Computed values

vdW-DF-cx gives Al1 In2 N6 Sc3 (C2/m, monoclinic) an average electron effective mass of 0.48 mₑ.